DFT results

* ordered Ta0.5Nb0.5P (space group No. 7), neutral phosphorus vacancy (next to 1 Nb and 5 Ta), 32-atom host supercell, chemical potentials taken from the elemental phases: r2SCAN meta-GGA defect formation energy 4.57 eV
* InS (space group R-3m): r²SCAN+D3(BJ) CBM effective mass 0.18 m_0; vs observed: InS (orthorhombic, Pnnm): electron mass 0.4 m_e
* Al1 Gd3 O1 (space group No. 21): r2SCAN meta-GGA DOS within ~0.4 eV of EF 0.525 states/eV per atom, maximum site-projected spin moment 7.098 μB
* Mo3 N4 Ti5 (space group No. 25), neutral titanium self-interstitial, supercell size: 24 atoms: HSE06 hybrid DFT DOS within ~0.4 eV of EF 0.420 states/eV per atom
* Ca1 N2 Sn1 (space group No. 166), neutral calcium-on-tin antisite defect, 28-atom host supercell, chemical potentials taken from the elemental phases: MACE-MPA-0 (machine-learned potential) defect formation energy -0.95 eV
* Mo1 N4 Ti4 (space group No. 87), (100) surface plane, 13.2 Å thick film: HSE06 hybrid DFT DOS within ~0.2 eV of EF 0.346 states/eV per atom
* C8 Hf1 Ta3 V4 (space group No. 6): r2SCAN meta-GGA unit cell dimension a 5.343 Å, lattice parameter b 3.074 Å, c lattice constant 10.12 Å
* Ca1 Sr2 Zn9 (space group No. 12), (100) surface plane, 13.5 Å thick film: r²SCAN+SOC DOS within ~0.2 eV of EF 0.475 states/eV per atom
* ordered Hf0.5Ti4.5Ge3 (space group No. 149), neutral hafnium-on-titanium antisite defect (site 1 of 4), 32-atom host supercell, chemical potentials taken from the elemental phases: r2SCAN meta-GGA defect formation energy -0.12 eV
* La2 O1 (space group No. 123), (110) surface plane, 7.7 Å thick film: r2SCAN meta-GGA (remark: doubtful) DOS within ~0.2 eV of EF 0.832 states/eV per atom
* Cu4 Ge1 Zn1 (space group No. 2): r2SCAN meta-GGA DOS within ~0.4 eV of EF 0.256 states/eV per atom
* LuHOSe (space group P21/m), (100) surface, 15.2 Å film: HSE06 hybrid DFT electron affinity (EA) 2.42 eV
* Pr1 Te2 Tl1 (space group No. 166): r²SCAN+SOC magnetic moment 0.51 μB per atom
* Ge2 Mo1 Si4 Ti2 (space group No. 21), (001) surface plane, 19.6 Å thick film: HSEsol DOS within ~0.2 eV of EF 0.439 states/eV per atom
* CaAuIn2 (space group Cmcm), (110) surface, 8.4 Å film: HISS+SOC (remark: doubtful: it includes the strain energy of another functional's geometry) surface formation energy 0.94 J/m^2
* La6 Pd1 Pt2 Ru1 (space group No. 146): HISS DOS within ~0.4 eV of EF 0.641 states/eV per atom
* K2 S1 Se3 Sr1 Zn2 (space group No. 8): SevenNet-0+D3(BJ) (machine-learned potential) Debye temperature from elastic constants 193.0 K
* Cu2 O3 Sr1 (space group No. 65): DFT-LDA DOS within ~0.4 eV of EF 0.302 states/eV per atom
* La5SnGe2 (space group Fmmm), neutral O interstitial, 32-atom cell, from the pure elements: DFT (PBEsol) (remark: doubtful: this method may have relaxed the cell to another structure than the given one) defect formation energy -5.74 eV
* AuCu2AlS4 (space group I-42m), Zn substituting for Al, 1 in 4: r²SCAN+SOC (remark: doubtful: it includes the strain energy of another functional's geometry) ΔE_sub 1.63 eV
* Ag1 Au1 K2 S1 Se1 (space group No. 8): TM formation energy -0.62 eV atom⁻¹
* K2TlInO4 (space group P2/m), Zn substituting for In, 1 in 4: DFT (PBEsol) ΔE_sub 2.69 eV
* Na1 Ni1 O2 (space group No. 59), (010) surface plane, 6.8 Å thick film: optB88-vdW DOS within ~0.2 eV of EF 0.471 states/eV per atom, spin polarization around the Fermi energy 76.59 %, maximum site-projected spin moment 0.505 μB
* Au2 Pt1 Sn3 (space group No. 167), gallium on the tin site, 1 in every 12 substituted: r²SCAN+SOC (remark: doubtful: it includes the strain energy of another functional's geometry) ΔE_sub -0.04 eV